Computed values

AM05 run on AgLi3(110) surface (space group Fm-3m), slab thickness = 4.5 Å finished: surface energy = 0.68 J/m^2
r2SCAN run on S2Te3Zn5(11-20) surface (space group R3m), slab thickness = 6.1 Å finished: surface energy = 0.31 J/m^2
r2SCAN run on As4In5N(11-20) surface (space group R3m), slab thickness = 6.3 Å (remark: doubtful: it includes the strain energy of another functional's geometry) finished: surface energy = 0.52 J/m^2
PBE+D3 run on ilmenite-type MgSnO3 (space group R-3), (11-20) surface, 5.2 Å film (remark: doubtful: it includes the strain energy of another functional's geometry) finished: surface energy = 1.72 J/m^2
PBE run on θ-NTa(11-20) surface (space group P-6m2), slab thickness = 10.3 Å finished: surface energy = 3.10 J/m^2
Tersoff (force field) run on CSi3 (space group R3m), (11-20) surface, 4.9 Å film finished: surface energy = 1.11 J/m^2
PBE run on GeNiPdSi(100) surface (space group Pmn2_1), slab thickness = 5.0 Å finished: surface energy = 1.18 J/m^2
PBE run on AgCl6Cs2Ga(11-20) surface (space group P-3m1), slab thickness = 14.8 Å finished: surface energy = 0.12 J/m^2
PET-MAD-S 1.6 (machine-learned potential) run on MoNbSi4(100) surface (space group Cmmm), slab thickness = 6.9 Å finished: surface energy = 2.14 J/m^2
PBEsol run on MoN2Ti(11-20) surface (space group P-6m2), slab thickness = 7.1 Å finished: surface energy = 2.94 J/m^2
LDA run on wurtzite GaP(10-10) surface, slab thickness = 6.6 Å finished: surface energy = 0.84 J/m^2; vs observed: GaP (F-43m): surface energy 2 J/m² (single crystal, (111) face, indentation bend fracture)
PBEsol run on NiTeSe (space group P3m1), (11-20) surface, 5.6 Å film finished: surface energy = 0.77 J/m^2
PBE run on quartz (O2Si) (space group P3_121), (0001)-oriented surface, slab thickness = 7.3 Å (remark: doubtful: it includes the strain energy of another functional's geometry) finished: surface energy = 2.22 J/m^2; vs observed: O2Si (quartz, P3121): mean surface energy 0.78 J/m² (powder)
PET-MAD-S 1.6 (machine-learned potential) run on SnF2 (space group P41212), (001) surface, 8.5 Å film finished: surface energy = 0.10 J/m^2
MACE-MPA-0 (machine-learned potential) run on CdCrTe2 (space group R3m), (010) surface, 6.7 Å film finished: surface energy = 0.25 J/m^2
RPBE run on beta-tin Si (space group I41/amd), (001) surface, 12.4 Å film finished: surface energy = 0.80 J/m^2; vs observed: Si (Fd-3m): surface energy 1.23 J/m² ({111} implied)